Computed values

Formula; Theory; Remark; Pt-Cl distance in the transition state (breaking bond) [Å]; Cl-Si distance in the transition state (forming bond) [Å]; Magnitude of the transition state's imaginary frequency (rigid slab) [cm-1]; Net Bader charge on the adsorbate in the transition state [e]; Zero-point correction to the forward barrier [eV]
PtCl2(CO)2* + SiH3* → PtCl(CO)2* + SiH3Cl* on the Si-terminated PtSi(011) surface (b < a < c); rev-vdW-DF2; "the barrier may be far too high, as the path may not begin at the reactant's lowest pose; further bonds break past the saddle"; 2.95; 2.16; 18; -0.88; 0.04